First-principles data

* In2SbTe2 [C2/m]: r2SCAN+rVV10 volume per atom 32 A^3/atom
* La5Cr5O14 [C2]: r2SCAN+U volume per atom 12 A^3/atom
* 1T-TiSe2: r2SCAN+D4 D_calc 5.10 g/cm3, energy relative to the most stable decomposition products -42 meV/atom, electronic density of states at the Fermi level N(E_F) 0.16 per eV per atom; vs experiment: density = 5.26 g/cm³ (hexagonal)
* ThSeS [Pnma]: r2SCAN total magnetic moment per atom 0.0 μB/atom
* AlMo2(BO3)3 [C2/c]: r2SCAN+U compression modulus 200 GPa
* PdCuC [P1]: r2SCAN volume per atom 12 A^3/atom
* BaInAlSi [Pmc21]: r2SCAN total magnetic moment per atom 0.0 μB/atom
* TiCu3P2 [P4/nmm]: r2SCAN+rVV10 total magnetic moment per atom 0.0 μB/atom
* TiMoN2 [P63/mmc]: r2SCAN ΔH_f -1.1 eV atom⁻¹
* GeTa2Te6 [P1]: r2SCAN+rVV10 total magnetic moment per atom 0.0 μB/atom
* CsNi3Ag5 [P6/mmm]: r2SCAN (remark: the magnetic order is undecided) max. atomic moment 0.48 Bohr magnetons, magnetization 0.08 T, abs(P(E_F)) 35 %, magnetic energy difference ΔE = E_other − E_FM (lowest-energy other order) 0.0 meV per magnetic atom
* Mg2TeSe [P-4m2]: r2SCAN+rVV10 volume per atom 30 A^3/atom
* Gd2SnO5 [C2/m]: r2SCAN+rVV10 theoretical band gap E_g 3.9 eV
* CaMnZnP2 [P21/m], (11-1)-oriented surface: r2SCAN ionization potential (IP) 3.9 eV
* CaBi(AsO4)Cl2 [P-1]: HSE06 theoretical band gap E_g 4.6 eV
* BaNi2SiO6 [P21/m]: r2SCAN+U ΔH_f -2.1 eV atom⁻¹